Calculations on AlPd6Te (space group P4/mmm) with HSE yield a computed band gap of 0.00 eV.

With r²SCAN, we obtain for inverse perovskite La3InN ((001) biaxial strain, ε = +3%) a computed band gap of 0.00 eV.

With MS0, we obtain for Ba6MgPbO2 (space group Fm-3m) ((001) biaxial strain, ε = +2%) a computed band gap of 0.00 eV.

With HSE12s, we obtain for BaAg2SnSe2Te2 (space group Fmm2) a computed band gap of 0.89 eV.